{"formula": "calcium strontium aluminum germanide (CaSrAl7Ge)", "sg": "P4mm", "xc": "PET-OMat-S (machine-learned potential)", "bulk modulus K [GPa]": 55}